crystal, space group, system, theory, result
LaNaSeTe, R-3m, -, HSE06, calculated smallest direct gap 3.192 eV; hole mass (harmonic mean over directions) 1.291 m_e
Y3ZnCu2, P4/mmm, -, PBEsol, "resistivity times mean free path, ρλ (in the basal plane) 13.19 10⁻¹⁶ Ω m²; resistivity times mean free path, ρλ (along c) 15.87 10⁻¹⁶ Ω m²; Poisson's ratio (Hill average) 0.283; longitudinal speed of sound in a polycrystal 4.506 km/s; transverse speed of sound in a polycrystal 2.479 km/s; elastic Debye temperature 300.0 K"
CrNi3, Pm-3m, keeping the CrIr3 lattice, PBEsol, calculated band gap 0.00 eV
RaPdF6, R-3m, -, r²SCAN, hole mass (harmonic mean over directions) 4.954 m_e